DFT results

## AlCo<sub>4</sub>Fe<sub>3</sub>(100) surface (P4/mmm), slab: large
RPBE results
adsorption energy of SH by RPBE: -1.31 eV